Calculated properties

Compound & Space group & System & Functional & Remark & Result \\
\hline
Ti₂HfPb₃O₉ & P3̄m1 & biaxial ε_∥ = -1%, (101̄0) plane & DFT-PBE & - & unit-cell edge length c 6.998 angstrom; ρ_calc 8.802 g/cm3; average nearest-neighbor distance 2.105 angstrom; shortest center-to-vertex distance in the Hf coordination polyhedron 2.076 angstrom; maximum first-shell Hf–neighbour separation r_max 2.084 angstrom; strain along the (101̄0) plane normal 0.608 % \\
antifluorite sodium oxide & - & shear strain of +1.5% between the [001] and [110] directions & r2SCAN+D3(BJ) & doubtful & hole effective mass (harmonic mean over directions) 5.259 m_0 \\
TaSiC2 & P-4m2 & - & RPBE & - & average DOS within approximately ±0.2 eV of the Fermi level 0.521 states/eV per atom; ⟨v_F⟩ 4.031 10⁵ m/s \\
TaWS₂Te₂ & - & atomically thin sheet & vdW-DF-cx & - & E_form -0.5 eV per atom \\